Calculated properties

α-Al2O3 (R-3c), S migration by the vacancy mechanism, path: the lowest for long-range travel, on O's site, paired with a vacancy of O, charge +2 by HSE06 (remark: not checked against measurements) -> migration barrier 2.35 eV
MnP-type NiSi (Pnma, No. 62), nitrogen diffusing interstitially, path: the lowest for long-range travel along one line by r²SCAN (remark: not checked against measurements) -> migration barrier 0.90 eV